Simulation summary

compound & case & functional & remark & reverse activation energy [eV] \\
\hline
2×2 adatom structure of clean Si(111) & reaction SnH4(g) → SnH3* + H* (dissociative adsorption; SnH3 goes to the Si adatom and H to the Si rest atom) at an adatom and the nearest rest atom (bare Si and bare Si), cell cross-section 1.54 nm² parallel to the surface & RPBE//r²SCAN+rVV10 & r2SCAN+rVV10 missed its lab check on barriers; a barrierless path may exist; a lower path may exist; other bonds change too; the product isn't quite the equation's & 1.02 \\